Computed values

low-density a-InGaZnO4 (ρ = 5.24 g/cm³), O atom (neighbours Zn at 1.91 Å (which has 4 O), Zn at 1.97 Å (4 O), In at 2.11 Å (6 O)), quenched structure 3, no defects, broadening of 1 eV, energy axis shifted so the ZnO peak matches experiment | LAK with a full core hole on r2SCAN geometries (remark: not checked against measurements; a learned potential made the glass) | O K-edge absorption cross section at the 1st of 3 peaks: 0.87 Mb | O K-edge XANES peak height (absolute cross section, 2nd of 3 peaks): 0.79 Mb | O K-edge absorption cross section at the 3rd of 3 peaks: 0.37 Mb